Ni2In-type CaH2 (space group P63/mmc), started as P63/mmc by r2SCAN+D3(BJ) -> 50th-percentile optical transition energy 5.802 eV
Ge2PbSSe2 (space group Imm2, #44) by r2SCAN -> 50th-percentile optical transition energy 2.826 eV